AuCu3-type YSn3 (Pm-3m), (001)-oriented single crystal, current in the (001) plane at 90° to [100], completely diffuse boundary scattering at the surfaces
functional: r2SCAN + a Boltzmann size-effect model
remark: not checked against measurements; its bulk resistivity comes from a calculation that missed its lab check; the phonons aren't converged
resistivity at 295 K for a film thickness of 5 nm: 38.1 μΩ-cm
resistivity at 295 K for a film thickness of 10 nm: 32.8 μΩ-cm
resistivity at 295 K for a film thickness of 20 nm: 30.3 μΩ-cm

YNi2Si2 (I4/mmm), (001) top surface, current along [100], single crystal with fully diffuse surfaces
functional: r2SCAN + a Boltzmann size-effect model
remark: not checked against measurements; its bulk resistivity comes from a calculation that missed its lab check
resistivity at 295 K for a film thickness of 5 nm: 32.7 μΩ-cm
resistivity at 295 K for a film thickness of 10 nm: 27.3 μΩ-cm
resistivity at 295 K for a film thickness of 20 nm: 24.2 μΩ-cm

intermetallic Li2PdIn (F-43m), (001) single crystal, transport along [110], fully diffuse surface scattering (p = 0)
functional: r2SCAN + a Boltzmann size-effect model
remark: not checked against measurements; its bulk resistivity comes from a calculation that missed its lab check
resistivity at 295 K for a film thickness of 5 nm: 18.3 μΩ-cm
resistivity at 295 K for a film thickness of 10 nm: 13.4 μΩ-cm
resistivity at 295 K for a film thickness of 20 nm: 10.8 μΩ-cm

tungsten cobalt boride (W2CoB2) (Immm), orientation-averaged, single crystal, diffuse surface scattering (p = 0)
functional: r2SCAN + SOC + a Boltzmann size-effect model
remark: not checked against measurements; its bulk resistivity comes from a calculation that missed its lab check
resistivity at 295 K for a film thickness of 5 nm: 32.8 μΩ-cm
resistivity at 295 K for a film thickness of 10 nm: 26.9 μΩ-cm
resistivity at 295 K for a film thickness of 20 nm: 24.0 μΩ-cm
resistivity at 295 K for a film thickness of 50 nm: 22.3 μΩ-cm

CrB-type YSi (Cmcm), averaged over orientations, single crystal with fully diffuse surfaces
functional: RPBE + a Boltzmann size-effect model
remark: not checked against measurements; its bulk resistivity comes from a calculation that missed its lab check
resistivity at 295 K for a film thickness of 5 nm: 78.9 μΩ-cm
resistivity at 295 K for a film thickness of 10 nm: 60.7 μΩ-cm
resistivity at 295 K for a film thickness of 20 nm: 51.2 μΩ-cm
resistivity at 295 K for a film thickness of 50 nm: 45.8 μΩ-cm

tetra-auricupride (CuAu), (110) single crystal, transport along [001], fully diffuse surface scattering (p = 0)
functional: RPBE + a Boltzmann size-effect model
remark: not checked against measurements; its bulk resistivity comes from a calculation that missed its lab check; the lattice has imaginary phonons at 295 K in one or more functionals
resistivity at 295 K for a film thickness of 5 nm: 9.54 μΩ-cm
resistivity at 295 K for a film thickness of 10 nm: 7.05 μΩ-cm
resistivity at 295 K for a film thickness of 20 nm: 5.50 μΩ-cm

palladium boride (Pd2B) (Pnnm), (111)-oriented single crystal, current in the (111) plane at 90° to [10-1], completely diffuse boundary scattering at the surfaces
functional: r2SCAN + a Boltzmann size-effect model
remark: not checked against measurements; its bulk resistivity comes from a calculation that missed its lab check
resistivity at 295 K for a film thickness of 5 nm: 17.4 μΩ-cm
resistivity at 295 K for a film thickness of 10 nm: 13.9 μΩ-cm
resistivity at 295 K for a film thickness of 20 nm: 11.9 μΩ-cm

tetragonal zirconium trialuminide, (111) top surface, in-plane current perpendicular to [1-10], single crystal, fully diffuse surfaces (p = 0), D0_23 structure
functional: r2SCAN + a Boltzmann size-effect model
remark: not checked against measurements; its bulk resistivity comes from a calculation that missed its lab check
resistivity at 295 K for a film thickness of 5 nm: 53.6 μΩ-cm
resistivity at 295 K for a film thickness of 10 nm: 35.6 μΩ-cm
resistivity at 295 K for a film thickness of 20 nm: 25.7 μΩ-cm

rhenium carbide (Re2C) (P63/mmc), (10-10) single crystal, transport along [-12-10], fully diffuse surface scattering (p = 0)
functional: r2SCAN + a Boltzmann size-effect model
remark: not checked against measurements; its bulk resistivity comes from a calculation that missed its lab check
resistivity at 295 K for a film thickness of 5 nm: 25.0 μΩ-cm
resistivity at 295 K for a film thickness of 10 nm: 18.4 μΩ-cm
resistivity at 295 K for a film thickness of 20 nm: 14.7 μΩ-cm

RuSb (Pnma), (010) top surface, current along [100], single crystal with fully diffuse surfaces
functional: r2SCAN + a Boltzmann size-effect model
remark: not checked against measurements; its bulk resistivity comes from a calculation that missed its lab check
resistivity at 295 K for a film thickness of 5 nm: 115 μΩ-cm
resistivity at 295 K for a film thickness of 10 nm: 106 μΩ-cm
resistivity at 295 K for a film thickness of 20 nm: 101 μΩ-cm

D022 Al3Ti (I4/mmm), averaged over orientations, single crystal with fully diffuse surfaces, D022 structure
functional: r2SCAN + a Boltzmann size-effect model
remark: not checked against measurements; its bulk resistivity comes from a calculation that missed its lab check
resistivity at 295 K for a film thickness of 5 nm: 22.4 μΩ-cm
resistivity at 295 K for a film thickness of 10 nm: 16.2 μΩ-cm
resistivity at 295 K for a film thickness of 20 nm: 12.8 μΩ-cm
resistivity at 295 K for a film thickness of 50 nm: 10.7 μΩ-cm

intermetallic ZrNi2Al5 (I4/mmm), (001)-oriented single crystal, current in the (001) plane at 90° to [100], completely diffuse boundary scattering at the surfaces
functional: r2SCAN + a Boltzmann size-effect model
remark: not checked against measurements; its bulk resistivity comes from a calculation that missed its lab check
resistivity at 295 K for a film thickness of 5 nm: 21.5 μΩ-cm
resistivity at 295 K for a film thickness of 10 nm: 16.5 μΩ-cm
resistivity at 295 K for a film thickness of 20 nm: 13.7 μΩ-cm